compound	symmetry	case	functional	remark	result
aqueous Si-O scission with F⁻ as the etching species (Si(OH)3-OSi(OH)3 cluster for SiO2)	-	2 additional explicit water molecules, 1 M etchant, associative mechanism	r2SCAN-D4/SMD//B3LYP-D4	this method missed its lab check; the change with temperature is unreliable	log10 of the reaction rate per bond in 1/s from the Eyring equation at 80 °C with 1 M etchant 3.9
H interstitial in an amorphous In-Zn mixed oxide (In:Zn = 1:5 by moles of metal)	-	+1 charge state, OH with O bonded to Zn×2 (2.04/2.05 Å) and In (2.14 Å), d(H···O) = 2.02 Å to the next O	r2SCAN	a learned potential made the glass; this method's wavenumbers just missed their lab check	ν_O-H (harmonic) 3482 cm⁻¹; length of the O–H bond 0.979 Å; QTAIM charge of H 0.62 e
gaseous SiI3OCH3	-	10 Pa mixed with 100 Pa of N2	unimolecular rate theory on CCSD(T)//PBE0-D3(BJ)	the same calculation in ωB97M-V missed its lab check on main-group rates	log10 of an upper bound on the total one-step unimolecular decomposition rate in s⁻¹ at 100 °C -23.8; log10 of an upper bound on the total one-step unimolecular decomposition rate in s⁻¹ at 200 °C -15.2; log10 of an upper bound on the total one-step unimolecular decomposition rate in s⁻¹ at 300 °C -9.5; log10 of an upper bound on the total one-step unimolecular decomposition rate in s⁻¹ at 400 °C -5.6; temperature for an upper-limit total one-step unimolecular decomposition rate of 0.01 s⁻¹ 525 °C
monoclinic ZrO2	P21/c	Ag on Zr's site, charge -1, atom: O with 3 Zr at 2.05 to 2.18 Å, 3.0 Å from the defect	HSE06 ΔSCF on r2SCAN geometries	such values missed their lab check	O 1s BE shift referenced to the same crystallographic site in the pristine host -0.96 eV; O 1s core-level shift with respect to the site-averaged pristine bulk value -0.71 eV